DFT results

Q: What does PET-OMat-S (machine-learned potential) give for ordered AlP₀.₇₅Sb₀.₂₅ (Cm)?
A: The ΔH_f is -0.5 eV/atom.

Q: What does PBEsol give for MoPtS4 (P-6m2) (remark: doubtful: it includes the strain energy of another functional's geometry)?
A: The ΔH_f is -0.4 eV/atom.

Task: estimate the PBE result for ordered W₀.₅Mo₀.₅O₃ (P4/mmm).
Answer: ΔH_f -2.0 eV/atom

Task: estimate the LDA result for ordered GeS₀.₅Se₀.₅ (Pm).
Answer: ΔH_f -0.3 eV/atom

Q: What does WC give for NbTiO4 (I-4m2) (remark: doubtful: it includes the strain energy of another functional's geometry)?
A: The ΔH_f is -2.8 eV/atom.

Q: What does MACE-MPA-0 (machine-learned potential) give for TiIn₂Bi₂As (P-6m2) (remark: not the ground state; doubtful: it includes the strain energy of another functional's geometry)?
A: The ΔH_f is 0.2 eV/atom.

Task: estimate the SCAN result for HfSSe (P-3m1) (remark: doubtful: it includes the strain energy of another functional's geometry).
Answer: ΔH_f -1.6 eV/atom

Q: What does SevenNet-l3i5 (machine-learned potential) give for ordered Sn₀.₅Si₀.₅O₂ (Pmma)?
A: The ΔH_f is -1.9 eV/atom.

Task: estimate the r2SCAN+rVV10 result for WReSSe₃ (P3m1) (remark: doubtful: it includes the strain energy of another functional's geometry).
Answer: ΔH_f -0.4 eV/atom

Task: estimate the SCAN result for Cd₃HgSe₂Te₂ (Pmm2) (remark: doubtful: it includes the strain energy of another functional's geometry).
Answer: ΔH_f -0.5 eV/atom

Q: What does MACE-MPA-0 (machine-learned potential) give for Sr₅OSe₄ (I4/mmm)?
A: The ΔH_f is -2.1 eV/atom.

Q: What does PBE+D3(BJ) give for CuBe₄As₃ (P-6m2) (remark: doubtful: it includes the strain energy of another functional's geometry)?
A: The ΔH_f is 0.4 eV/atom.

Task: estimate the PW91 result for Sr₂LaTaO₆ (P4/mmm).
Answer: ΔH_f -2.9 eV/atom

Task: estimate the PBE result for Sn₂BiTaO₆ (Pmm2) (remark: doubtful: it includes the strain energy of another functional's geometry).
Answer: ΔH_f -1.6 eV/atom

Task: estimate the LDA result for TaVSe₅ (I4mm) (remark: doubtful: it includes the strain energy of another functional's geometry).
Answer: ΔH_f -0.1 eV/atom

Task: estimate the PBE result for La₂Ag₄MgCd (P4/mmm).
Answer: ΔH_f -0.3 eV/atom